compound & case & functional & remark & core-level Si 2p binding-energy shift (relative to the same atom without the defect) [eV] & initial-state part of the Si 2p shift (relative to the same atom without the defect) [eV] & final-state (screening) part of the Si 2p shift (relative to the same atom without the defect) [eV] \\
\hline
nitrided SiO2/4H-SiC(11-20) & Si atom (bonded to 4 C at 1.88 to 1.90 Å; 4.2 Å from the defect's centre; 6.8 Å into the 4H-SiC from the other interface) at interstitial H (charge +1; 7.3 Å into the 4H-SiC from the interface) in a stack & PBEsol ΔSCF on HSE06 geometries & atoms' shifts narrowly missed their lab check; one small model of the interface; the frozen core made Si's shifts 12% too large in test molecules & 0.34 & 0.35 & -0.01 \\